atomic N on the Si-terminated ZrSi2(021) surface, axes c < a < b, 1.6 N atoms/nm², most stable site by rev-vdW-DF2 → N–Zr NN distance 2.26 Å